DFT results

decomposition of surface-bound MoO2Br2 to surface-bound MoO2Br and Br on Mo(110) with 23.2 coadsorbed B atoms per nm², in-plane cell area 1.12 nm² by harmonic transition-state theory on rev-vdW-DF2 (remark: this method missed its lab check on clean surfaces' barriers; the saddle has no imaginary mode on a rigid slab; may be too fast, as any rise to the separated fragments isn't counted) => log₁₀ of the surface reaction probability per collision from the gas phase at 300 °C 0.0